Computed values

At the PBEsol level, C<sub>3</sub>Ge<sub>2</sub>Si<sub>3</sub>Sn<sub>2</sub> (No. 160) ((0001)-plane biaxial strain: +2%) shows a cell parameter a of 3.662 Å, a length of lattice vector c of 44.31 Å, a ρ of 4.870 g cm⁻³, a mean distance to the closest neighbouring atom of 2.106 Å, a shortest Sn–X distance (X in the first shell) of 2.184 Å and a longest Sn–X distance (X = first-shell neighbor) of 2.229 Å.
At the r2SCAN level, C<sub>3</sub>GeSi<sub>4</sub> (No. 215) (uniaxial strain ∥ [111]: +1%) shows a strain energy of 1.335 meV per atom and a uniaxial tensile stress (negative in compression) of 3.411 GPa.